Calculated properties

Y2Co4SiGeAs2 in Amm2 was studied in r2SCAN+rVV10, where its density of states within about 0.4 eV of the Fermi level equals 0.488 states/eV per atom, its spin polarisation near the Fermi level equals 3.73 %, its largest spin moment on one atom equals 0.827 μB and its energy of mixing from YCo2SiAs and YCo2GeAs in the I4mm structure equals -0.533 meV/atom. Au2 Ba1 Ni1 in R3̄m was studied in MACE-MPA-0 (machine-learned potential) (remark: without LO-TO splitting), where its top optical phonon equals 165 cm-1.